formula  symmetry  system  method  remark  substitution energy E$_{sub}$ [eV]
wurtzite tin monocarbide  -  antimony-on-tin substitution, 1/18 substitution  DFT-r2SCAN  doubtful: it includes the strain energy of another functional's geometry  1.97
WSe$_{2}$ (tungsten(IV) selenide)  -  phosphorus-on-selenium substitution in a sheet, 1/24 substitution  DFT-PBEsol  doubtful  1.39
tetragonal lanthanum carbide  I4/mmm, no. 139  nitrogen-on-carbon substitution, 1/16 substitution  rVV10  doubtful: it includes the strain energy of another functional's geometry  -1.33
intermetallic NaAu$_{2}$  Fd-3m, no. 227  hafnium-on-sodium substitution, 1/8 substitution  DFT-PBEsol  doubtful: it includes the strain energy of another functional's geometry  1.39
Ag$_{3}$AsS$_{4}$ (silver tetrathioarsenate)  P-43m, no. 215  bismuth-on-arsenic substitution, 1/4 substitution  DFT-r2SCAN  -  0.35
Ti2Se3Te  P3m1  As substituting for Se (site 3 of 3), 1 in 12  r2SCAN+rVV10  doubtful: it includes the strain energy of another functional's geometry  1.54
CsHgSb  P63/mmc  Ge substituting for Sb, 1 in 8  DFT-PBEsol  -  1.04
CHfNZr  P3m1, no. 156  molybdenum-on-hafnium substitution, 1/9 substitution  revTPSS  doubtful: it includes the strain energy of another functional's geometry  2.18
NaBiTe$_{2}$ (sodium bismuth telluride)  R-3m, no. 166  tin-on-bismuth substitution, 1/7 substitution  PET-OMat-S (machine-learned potential)  -  0.20
vacancy-ordered double perovskite rubidium hexabromostannate(IV)  -  indium-on-tin substitution, 1/4 substitution  DFT-r2SCAN  -  0.78
kesterite CZGeSe  -  platinum-on-copper substitution (site 1 of 2), 1/8 substitution  DFT (LDA)  -  1.16
ordered Cd$_{0.4}$Zn$_{0.6}$S  Cm, no. 8  magnesium-on-zinc substitution (site 2 of 3), 1/9 substitution  DFT-PBEsol  -  -1.25
In3GaSe4  P3m1  Br substituting for Se (site 1 of 4), 1 in 16  PBE+D3(BJ)  doubtful  0.30
PbSe (lead monoselenide)  Cmcm, no. 63  tellurium-on-selenium substitution, 1/12 substitution  DFT-PBEsol  doubtful: it includes the strain energy of another functional's geometry  0.44
NbMo3S8  Pmm2  Sb substituting for S (site 1 of 4), 1 in 16  DFT (LDA)  doubtful: it includes the strain energy of another functional's geometry  2.49
ordered Ga$_{0.25}$Al$_{0.75}$As  Pm, no. 6  silicon-on-gallium substitution, 1/4 substitution  PET-MAD-S 1.6 (machine-learned potential)  -  0.76
LiNOSi  Pca2$_{1}$, no. 29  manganese-on-lithium substitution, 1/8 substitution  DFT-r2SCAN  doubtful: it includes the strain energy of another functional's geometry  3.89
ordered Hf$_{0.5}$Zr$_{0.5}$S$_{2}$  C2/m, no. 12  niobium-on-hafnium substitution, 1/6 substitution  DFT (LDA)  doubtful: it includes the strain energy of another functional's geometry  1.94
ordered Hf$_{0.5}$Zr$_{0.5}$  P-6m2, no. 187  tantalum-on-zirconium substitution, +2% (0001) epitaxial strain, dopant fraction 1/18  DFT-PBE  doubtful: it includes the strain energy of another functional's geometry  0.62
H$_{7}$OZr$_{4}$  P-43m, no. 215  scandium-on-zirconium substitution, 1/8 substitution  DFT-PBEsol  doubtful: it includes the strain energy of another functional's geometry  -0.66
TiTaAlC (titanium tantalum aluminum carbide)  P-3m1, no. 164  silicon-on-aluminum substitution, 1/8 substitution  PET-OMat-S (machine-learned potential)  -  -0.06
CdZnTe2  R3m  Ag substituting for Zn, 1 in 7  DFT-PBE  doubtful  1.09
AlB2-type hafnium diboride  P6/mmm, no. 191  nitrogen-on-boron substitution, +1.6% (0001) epitaxial strain, dopant fraction 1/16  DFT-PBEsol  -  3.32
ordered BaHf$_{0.5}$Zr$_{0.5}$O$_{3}$  P4/mmm, no. 123  fluorine-on-oxygen substitution (next to 2 Zr), 1/18 substitution  DFT-PBE  -  0.90
intermetallic SrHg  Pm-3m, no. 221  gallium-on-mercury substitution, 1/16 substitution  PET-OMAD-S (machine-learned potential)  -  0.47
ordered Ge$_{0.75}$Si$_{0.25}$  P-4m2, no. 115  aluminum-on-silicon substitution, 1/8 substitution  PET-MAD-S 1.6 (machine-learned potential)  -  -0.04
AsGa$_{2}$N  R3m, no. 160  carbon-on-nitrogen substitution, 1/7 substitution  DFT-PBEsol  -  1.14
CuPt-type In$_{0.5}$Al$_{0.5}$P  -  silicon-on-indium substitution, 1/7 substitution  DFT-PBEsol  doubtful: it includes the strain energy of another functional's geometry  0.66
ScNbO$_{4}$ (scandium orthoniobate)  Pmc2$_{1}$, no. 26  tantalum-on-niobium substitution, 1/4 substitution  DFT-PBE  -  -0.50
ordered W$_{0.25}$Mo$_{0.75}$S$_{2}$  Imm2, no. 44  iron-on-molybdenum substitution (site 1 of 2), 1/6 substitution  SevenNet-0+D3(BJ) (machine-learned potential)  -  2.32
NbSSe$_{3}$W  Pmm2, no. 25  vanadium-on-niobium substitution (next to 4 S and 2 Se), 1/4 substitution  PET-OMat-S (machine-learned potential)  doubtful: it includes the strain energy of another functional's geometry  0.73
CdAl2HfO6  P-3m1  Ag substituting for Cd, 1 in 4  MACE-MPA-0 (machine-learned potential)  -  2.73